r2SCAN gives HfTiIr4Ga2 in Cmmm an average distance between Hf and its 12 nearest neighbours of 2.796 Å.
r2SCAN predicts that La₆Hf₂Sc in Immm has an average distance between Hf and its 12 nearest neighbours of 3.499 Å.
r2SCAN predicts that Hf₅Ti₃Zn₂ in Amm2 has an average distance between Hf and its 12 nearest neighbours of 3.028 Å.
r2SCAN gives HfTi₂Ru₆Fe₃C₃ in C2/m an average distance between Hf and its 12 nearest neighbours of 2.803 Å and an average distance between Ti and its 12 nearest neighbours of 2.778 Å.
PBEsol predicts that HfTi3V2Si4Ge2 in Pmm2 has an average distance between Hf and its 12 nearest neighbours of 2.814 Å.
r2SCAN gives Hf2ScPt2Ag3 in Amm2 an average distance between Hf and its 12 nearest neighbours of 3.004 Å.
PBEsol predicts that Hf₂ZrTl₆Ga₃ in Fmmm has an average distance between Hf and its 12 nearest neighbours of 3.121 Å.